Formula; Space group; System; Functional; Remark; Electron affinity [eV]
(100)-oriented Pb4SnS5 surface; #87; film thickness 9.3 Å; r²SCAN; doubtful: the cells may differ in a second way, such as a distortion that only some of them made, so their differences needn't come from the stated change; 3.33
PbSn2S3; P-3m1; (11-20) surface, 4.1 Å film; sX-LDA; -; 3.48
(11-20)-oriented MgZn3S3Se surface; #156; film thickness 7.8 Å; MS1; -; 3.17
(11-20)-oriented CaAg2S2 surface; #164; film thickness 8.3 Å; r²SCAN; -; 3.47
(100)-oriented In5P4As surface; #82; film thickness 18.7 Å; GGA-PBEsol; -; 3.86
Ga3AlPSb3; -; (11-20) film, about 8 Å thick (on the ordered crystal's own axes), with Bi for the outermost Sb; GGA-PBEsol; -; 3.75
(010)-oriented In2Ga2As3Sb surface; #8; film thickness 6.3 Å; GGA-PBEsol; -; 4.70
CuIrS2; C2/m; (001) surface, 12.2 Å film; r²SCAN; -; 4.60
(010)-oriented LiTlZnSe2 surface; #12; film thickness 6.2 Å; HSE; -; 2.96
post-perovskite MgGeO3; Cmcm; (110) surface, 10.8 Å film; GGA-PBEsol; -; 4.43
PbSnSe2; -; sheet; LDA; doubtful; 5.18
(110)-oriented Ge surface; #136; 9.2 Å layer with hydrogen surface passivation; HSE; -; 3.39